Calculated properties

[r2SCAN] Mg5Ni6Sn (Cmmm): N(EF) = 0.57 per eV per atom
[r2SCAN] monoclinic Ga3ZnAg2 (C2/m): N(EF) = 0.29 per eV per atom